Q: What does r²SCAN+rVV10 give for Ga2UBr8 in C2/m?
A: The ΔHf is -1.16 eV/atom.